First-principles data

α-quartz SiO2 (P3221, No. 154), nearest-neighbor O_i–O_i pair, charge -1, spin 1/2, about C1 symmetry, nucleus: O with 1 O at 1.31 Å and 1 Si at 2.03 Å, part of the defect and with the most spin
functional: HSE06
remark: the sign means little, as η is near 1
nuclear quadrupole coupling constant of ¹⁷O: 13.7 MHz
η_Q: 0.93

amorphous Al2O3 film surface with an areal OH density of 7.2/nm², reaction C2H3O2* + H* → AcOH at a full inhibitor layer of acetic acid (bound by AcOH + OH* → C2H3O2* + H2O; 5.4 per nm²), 1.11 nm² cell
functional: transition-state theory on ωB97M-V//r2SCAN+rVV10
remark: r2SCAN+rVV10 missed its lab check on layers' densities and losses; an unconfirmed saddle; one patch of a glass that a learned potential made; other bonds change too; the loss may only thin the layer; the slab has a lower form; with estimated vibrations
log₁₀ of the net reaction rate per surface site (s⁻¹) at 150 °C, side reactions ignored: -8.3
log₁₀ of the net reaction rate per surface site (s⁻¹) at 250 °C, side reactions ignored: -4.1
log₁₀ of the net reaction rate per surface site (s⁻¹) at 350 °C, side reactions ignored: -1.3
log₁₀ of the net reaction rate per surface site (s⁻¹) at 450 °C, side reactions ignored: 0.7

hydrogenated amorphous silicon carbon nitride (SiCN:H) with 39 at.% H (model composition Si36N22C28H54), one He atom, at one cell's bottleneck, in a ring of 12 Si, 5 C and 7 N atoms, centred 1.76 Å from the nearest atom of the undisturbed glass, closest contact He to H 1.93 Å, at the transition state
functional: r2SCAN+rVV10
remark: the glass is a bond-switching model
net Bader charge of the helium atom: -0.03 e
Δr_max of the host atoms: 0.18 Å
glass strain energy: 0.07 eV

gas-phase reaction SiEt4 + H2S → SiEt3(SH) + C2H6
functional: r2SCAN-D4//PBE0-D3(BJ)
remark: not checked against measurements; the barrier from the reactants' complex may be much higher
single-step enthalpy of the transition state relative to separated reactants at 298 K: 189.3 kJ/mol

Ta(CH3O)N* decomposition to Ta(CH3O)* + N* on the N termination of ε-TaN(10-11)
functional: optB88-vdW//rev-vdW-DF2
remark: the same calculation in rev-vdW-DF2 missed its lab check; the saddle has no imaginary mode on a rigid slab
forward barrier E_a,fwd, referenced to the adsorbed reactant: 1.24 eV

β-Si3N4(0001) with 6.0 NH2 and 6.0 NH per nm², Zr atom (in Cl3Zr; bonded to 3 Cl, and to 4 N of the surface) of the adsorbed product of the step N-H* + ZrCl4 → N-ZrCl3* + HCl, coverage 0.67 per nm²
functional: HSE06 ΔSCF on r2SCAN+rVV10 geometries
remark: its lab check passed, but had no case like this; its calibration, in a metal, may not carry over; the product may have lower forms; less sure, as electrons probably drifted into a level that the hole pulls down; less sure for a transition metal in a compound
BE(Zr 3d5/2) relative to E_vac of the surface prior to adsorption (single-line experimental calibration): 185.43 eV

amorphous indium zinc oxide with an atomic In:Zn ratio of 1:3, mean spectrum of 32 random O atoms, defect-free, 1 eV broadening, energy scale calibrated to ZnO's measured peak
functional: LAK with a full core hole on r2SCAN geometries
remark: not checked against measurements; a learned potential made the glass
σ_peak of the O K-edge absorption (single peak): 0.92 Mb

the gas-phase dissociation SnF2(NH2) → SnF2 + NH2
functional: CCSD(T)//ωB97X-D3(BJ)
remark: not checked against measurements
D_0: 1.01 eV

gas-phase reaction NH3 + SiH(NH2)3 → H2 + Si(NH2)4, second reactant: a molecular model of a hydride on nitride; surface modeled: silicon nitride
functional: transition-state theory with Eckart tunneling on r2SCAN-D4//ωB97X-D3(BJ)
remark: not checked against measurements
decadic logarithm of the reaction rate constant in cm³ per molecule per second at 100 °C in the high-pressure limit: -31.1
decadic logarithm of the reaction rate constant in cm³ per molecule per second at 200 °C in the high-pressure limit: -27.7
decadic logarithm of the reaction rate constant in cm³ per molecule per second at 300 °C in the high-pressure limit: -25.3
decadic logarithm of the reaction rate constant in cm³ per molecule per second at 400 °C in the high-pressure limit: -23.6

polar orthorhombic (Pca21) HfO2 with Cr on 6.25% of the cation sites and compensating vacancies on 1.56% of the O sites, stress-free, one quasi-random Hf30Cr2O63 cell, single domain, axis 1 the long one and 3 along the polarization as counted from fluorite
functional: r2SCAN+rVV10
remark: not checked against measurements
e33: -1.46 C/m2
e31: -1.34 C/m2
e32: -1.24 C/m2
e15: -0.24 C/m2
e24: 0.53 C/m2

titanium nitride (TiN) (Fm-3m, No. 225), (335)-oriented surface, unreconstructed, vicinal to N-ended (111), second lowest-energy edge termination in PBEsol at midway chemical potentials, whose least coordinated atom is Ti with 3 neighbours, with 1.3 fewer N atoms per period than the crystal and its terraces would have
functional: LDA on rescaled PBEsol geometries
remark: not checked against measurements
surface energy per unit area (chemical potentials midway between the pure elements' limits): 3.60 J m⁻²

HfNCl3* → HfNCl2* + Cl* on Hf/N-terminated HfN(100)
functional: rev-vdW-DF2
remark: this method puts whole depositions too far uphill; the program warned about an electronic state
reaction energy relative to isolated adsorbed species, without coadsorbate interactions: 0.38 eV

Si0.5Ge0.5(100)-(2×1):H (one H per dimer atom), etch step (*Ge)2(*GeH)SiH + H(g) → (*Ge)(*GeH)SiH2 + *Ge• (H• breaking the Si-Ge back bond, from the Si side), at a site with one Si that starts bonded to H at 1.49, Ge at 2.38, Ge at 2.39 and Ge at 2.45 Å, whose 2.39 Å bond breaks, 1.22 nm² cell
functional: r2SCAN+rVV10
remark: its k-points omit Γ, so the gap may be too wide; one random arrangement of the alloy
computed initial thin-slab band gap including surface states: 1.68 eV
computed bandgap of the thin slab with surface states in the adsorbed-product configuration: 0.62 eV

Ag4 cluster on Cu(100), unreacted with the surface
functional: r2SCAN+rVV10
remark: this method missed its lab check
energy of the heaped or upright form less the flat-lying form: 0.98 eV

the Σ33 (441)[1-10] symmetric tilt grain boundary in bcc W
functional: r²SCAN
remark: not checked against measurements
W_sep: 4.96 J m⁻²

vapor-phase addition reaction between Ta((CH3)3CN)(N(CH3)2)3 and N2H4 that yields Ta((CH3)3CNH)(N(CH3)2)3(NH2NH)
functional: PBE0-D3(BJ)//ωB97X-D3(BJ)
remark: not checked against measurements
enthalpy of the singlet transition state relative to the separated reactants at 298 K: 44.6 kJ/mol

zinc-blende BN, N_i, charge +1, spin 1, about D2d symmetry, nucleus: B with 4 N at 1.54 to 1.57 Å, 3.6 Å from the atom with the most spin, mean of 8 alike
functional: HSE06
remark: in a test radical the isotropic part was over 25% off the all-electron value
boron-11 hyperfine tensor eigenvalue closest to zero: 2.03 MHz
principal ¹¹B hyperfine coupling constant with the second-largest absolute value: 2.09 MHz
boron-11 HFC principal value (largest in magnitude): 4.25 MHz
part of the ¹¹B hyperfine constant a_iso due to core-electron spin polarization: -0.39 MHz

amorphous gallium zinc oxide with an atomic Ga:Zn ratio of 1:2, O atom (bonded to 2 Ga and 1 Zn; to 2 Ga and 2 Zn without the defect; 2.93 Å from the defect) at an O vacancy holding two H (charge 0; as two H on metals; the missing O was bonded to 2 Ga and 1 Zn; nearest metals Ga at 1.8 Å, Zn at 2.0 Å, Zn at 2.5 Å, Zn at 2.6 Å and Zn at 3.5 Å)
functional: HSE06 on r2SCAN geometries
remark: such values missed their lab check; a learned potential made the glass; includes a lasting rearrangement of the glass
¹⁷O QCC (C_Q): 4.48 MHz

free-standing ZrO2 slab (parent phase: polar orthorhombic Pca21, orientation: (100), cation layers: 2), polar axis c, bare
functional: r2SCAN+rVV10
remark: not checked against measurements; the film left that phase as it relaxed, and what it became depends on the search
effective coordination number in cation layer 1 from the surface, averaged over both faces: 4.3

(100)-oriented silicon with 10.2 × 10¹⁴ chlorine atoms/cm² added to its bare p(2×2) asymmetric-dimer surface, one impact of a neutral 25 eV Ar atom, incident along the normal, aimed at a point 0.1 Å from the middle of the widest gap between the top atoms, on a line that passes 0.29 Å from Cl 1.1 Å below the top and 0.60 Å from Si 3.0 Å below the top, slab at 0 K, depths below the host's highest atom, negative above it
functional: r2SCAN molecular dynamics
remark: one trajectory, not a mean
projectile depth at 60.1 fs: -0.06 Å
projectile depth at 91.1 fs: -0.22 Å
projectile depth at 164.9 fs: -1.10 Å
projectile depth at 200.9 fs: -1.59 Å
projectile depth at 236.9 fs: -2.08 Å
projectile depth at 308.9 fs: -3.04 Å

O elimination from cyclo[CH(O)CHCHCHCHCH]* to give C6H6* and O* on the (110) facet of Mo
functional: harmonic transition-state theory on rev-vdW-DF2
remark: this method missed its lab check on barriers
log10 of the rate constant of the forward reaction in s⁻¹ at 200 °C: 11.5
log10 of the rate constant of the forward reaction in s⁻¹ at 300 °C: 11.8
log10 of the rate constant of the forward reaction in s⁻¹ at 400 °C: 12.0
log10 of the site-normalized backward rate constant in s⁻¹ at unit coverages, 300 °C: -5.5

tetragonal HfO2 in P42/nmc with non-compensating O vacancies at 1.56% of the O sites, clamped to the polar phase's (111) plane at 0% biaxial strain, in its own lowest orientation, Hf32O63 cell
functional: r2SCAN+rVV10
volume per cation: 32.89 Å^3
mean biaxial stress (tension positive): -0.1 GPa

lone iridium adatom at an A step on Ir(111) whose edge has cobalt in every second site
functional: transition-state theory on PBEsol
remark: the same calculation in r2SCAN+rVV10 missed its lab check on barriers; the adatom is metastable, as it's lower once it enters or rearranges the surface; the added element's arrangement is assumed
hopping rate per path along the step edge, at its foot, at 25 °C: 8e-13 s⁻¹
hopping rate per path along the step edge, at its foot, at 100 °C: 7.6e-08 s⁻¹
hopping rate per path along the step edge, at its foot, at 250 °C: 0.036 s⁻¹
hopping rate per path along the step edge, at its foot, at 400 °C: 51 s⁻¹

isolated Na atom dissolved interstitially in an amorphous Si-rich SiN:H dielectric (H atomic fraction 13%), Fermi level at mid-gap
functional: r²SCAN
remark: not checked against measurements; the glass is a bond-switching model
ground-state charge state: 1 e

gas-phase reaction NbH3Cp2 → NbH2Cp2 + H
functional: rev-vdW-DF2//PBE0-D3(BJ)
remark: not checked against measurements
heat of reaction, ΔH, at 298 K: 266.6 kJ/mol

Hf2Pd intermetallic (Fd-3m, No. 227), r2SCAN structure
functional: r2SCAN + SOC
remark: it has a gap, or nearly one, in some functional, so may be no metal
ρ₀ × λ, isotropic constant electron mean free path: 27.4 ×10⁻¹⁶ Ω m²

reaction Ni(tmeda)* → Ni(CH3N(CH3)CH2CHN(CH3)CH3)* + H* on Al/Ni-terminated NiAl(110), tmeda: tetramethylethylenediamine
functional: harmonic transition-state theory on rev-vdW-DF2
remark: this method missed its lab check on barriers; the barrier may be too low, as DFT didn't follow the whole path
log10 of the rate constant of the forward reaction in s⁻¹ at 200 °C: 3.0
log10 of the rate constant of the forward reaction in s⁻¹ at 300 °C: 4.9
log10 of the rate constant of the forward reaction in s⁻¹ at 400 °C: 6.2
log10 of the site-normalized backward rate constant in s⁻¹ at unit coverages, 300 °C: 6.7

capacitor at V = 0 (film: wurtzite Al0.67Sc0.33N (0001), both electrodes: TaN (111) with N termination), 8 cation planes thick, ordered alloy with zigzag chains of the rarer cation, rock-salt TaN strained to fit the film, abrupt single-domain model
functional: TASK on r2SCAN+rVV10 geometries
remark: the same calculation in r2SCAN+rVV10 missed its lab check; the electrode is strained by up to 5.4%; an electrode reconstructed; includes any change in the interface's bonding
n-type SBH difference between polarization states (away from minus toward the electrode): -0.01 eV

Ge(100)-p(2×2) + 3.1 HF/nm², adsorbed on the bare buckled-dimer surface, 1.28 nm² cell
functional: r2SCAN+rVV10
remark: from a provisional projection
mean ICOHP per F–Ge bond, added F with 1 Ge neighbours: -6.80 eV
mean fluorine–germanium bond order (ICOBI) for added fluorine bound to 1 Ge: 0.67

gas-phase dissociation CF3OCF=CF2⁻ → CF3OCFCF + F⁻, parent molecule: perfluoro(methyl vinyl ether)
functional: ωB97M-V//ωB97X-D3(BJ)
remark: not checked against measurements
reaction energy for dissociation at 0 K: 2.50 eV

gaseous ZrH4⁺, doublet, rearranged, cation of: zirconium tetrahydride
functional: ωB97X-D3(BJ)
shortest d(Zr–H): 1.810 Å

polar orthorhombic (Pca21) HfO2, (101) film at -1% biaxial strain, lowest unconstrained path found for polarization reversal in 32 formula units
functional: r2SCAN+rVV10
remark: not checked against measurements
polarization switching barrier: 56.6 meV per formula unit